First-principles data

- H-terminated Si(001)-(2×1) with rebonded SB steps, reaction Si3H8(g) + H* → SiH3* + Si2H6(g) (exchange with a surface group; the molecule's Si atom gives one of its own H atoms to the leaving group, and takes the surface's) at a surface Si atom that is rebonded to a step, cell cross-section 4.73 nm² parallel to the surface: transition-state theory on r²SCAN+rVV10 (remark: not checked against measurements; a lower path may exist) lg(r/s⁻¹) per free surface site, gas → TS, 1 Torr, 400 °C -10.4, lg(r/s⁻¹) per free surface site, gas → TS, 1 Torr, 600 °C -7.7, lg(r/s⁻¹) per free surface site, gas → TS, 1 Torr, 800 °C -6.0, lg(r/s⁻¹) per free surface site, gas → TS, 1 Torr, 1000 °C -4.8, common logarithm of the rate constant in s⁻¹ for the adsorbed reactant to cross the barrier at 400 °C -1.6, common logarithm of the rate constant in s⁻¹ for the adsorbed reactant to cross the barrier at 600 °C 1.7
- amorphous SiO2 containing 1.4 free OH per nm², ligand transfer O* + SO2Cl2 → O-SO2Cl* + Cl*, which hands Cl to a top Si atom (originally bonded to 4 O), simulation cell with a 1.45 nm² cross-section parallel to the surface: transition-state theory on ωB97M-V//r²SCAN+rVV10 with a CCSD(T) cluster correction (remark: not checked against measurements; one patch of a glass that a learned potential made; the site is in a strained three-membered ring; the surface is metastable, as it has a lower form) log10 of the pseudo-first-order rate constant in s⁻¹ per free site, from the gas at 1 Torr and 150 °C -23.5, log10 of the pseudo-first-order rate constant in s⁻¹ per free site, from the gas at 1 Torr and 250 °C -18.9, log10 of the pseudo-first-order rate constant in s⁻¹ per free site, from the gas at 1 Torr and 350 °C -15.8, lg(k/s⁻¹) at 150 °C, reactant already adsorbed -18.9, lg(k/s⁻¹) at 250 °C, reactant already adsorbed -13.0, lg(k/s⁻¹) at 350 °C, reactant already adsorbed -8.9